ordered Mg0.4Cd0.4Hg0.2S(010) slab (Cm, no. 8), t_film = 6.1 Å / HSE06 / E_surf 0.47 J m-2
Ti2Pt2InBi(110) slab (I-42d, no. 122), t_film = 4.4 Å / r2SCAN / electron affinity (EA) 4.13 eV